compound	space group	case	method	remark	result
scandium thallium indium bromide ScTl₂InBr₆	R3, no. 146	neutral scandium-on-thallium antisite defect (site 2 of 2), 30-atom cell	SOGGA11	-	total magnetization of the cell 2 μ_B; maximum site-projected spin moment 0.613 μ_B
strontium oxychloride	P6₃mc, no. 186	potassium-for-strontium substitution (10-fold site), 1 in 16	r2SCAN	-	total magnetization of the cell 1 μ_B; maximum site-projected spin moment 0.862 μ_B
In₇N₂PAs₄	Imm2, no. 44	neutral phosphorus self-interstitial, 28-atom cell	PBEsol	doubtful: the moment doesn't fit the electron count, so bands are partly filled on this k-mesh	total magnetization of the cell 0.877 μ_B; maximum site-projected spin moment 0.113 μ_B
aluminum oxide	Pbcn, no. 60	vanadium-for-aluminum substitution, 12.5% V	PBEsol	-	total magnetization of the cell 2 μ_B; maximum site-projected spin moment 1.545 μ_B
Ruddlesden-Popper strontium orthotitanate	I4/mmm, no. 139	phosphorus-for-oxygen substitution (next to 2 Ti), 1 in 20	r2SCAN	-	total magnetization of the cell 1 μ_B; maximum site-projected spin moment 0.318 μ_B
ordered Ga₀.₄Al₀.₆As	C2, no. 5	neutral aluminum monovacancy (site 2 of 2), 40-atom cell	r2SCAN	-	total magnetization of the cell 3 μ_B; maximum site-projected spin moment 0.315 μ_B
calcium copper platinum oxide CaCuPtO₄	Imma, no. 74	neutral copper monovacancy, 28-atom cell	PBEsol+SOC	doubtful: the moment doesn't fit the electron count, so bands are partly filled on this k-mesh	total magnetization of the cell 1.361 μ_B; maximum site-projected spin moment 0.488 μ_B; largest single-atom μ_orb (magnitude) 0.044 μ_B
scheelite calcium tungstate	-	gold-for-tungsten substitution, 1 in 8	r²SCAN+D3(BJ)	-	total magnetization of the cell 3 μ_B; maximum site-projected spin moment 0.627 μ_B